r²SCAN run on MgNi2PdN (P4/mmm) finished: bulk elastic modulus = 171 GPa
r²SCAN run on AuInGa2 (R3m) finished: mean atoms-in-molecules (AIM) basin volume for Au = 24.6 Å^3, mean atoms-in-molecules (AIM) basin volume for In = 24.1 Å^3, mean atoms-in-molecules (AIM) basin volume for Ga = 18.0 Å^3